Computed values

We ran r2SCAN on SrNb₂Si₂C [P4/mmm] and found that its density of states within about 0.2 eV of the Fermi level is 0.434 states/eV per atom, its Drude plasma energy (mean over directions) is 2.869 eV, its Drude plasma energy (in the basal plane) is 3.176 eV, its Drude plasma energy (along c) is 2.127 eV, its resistivity times mean free path, ρλ (mean over directions) is 24.93 10⁻¹⁶ Ω m² and its resistivity times mean free path, ρλ (in the basal plane) is 20.08 10⁻¹⁶ Ω m².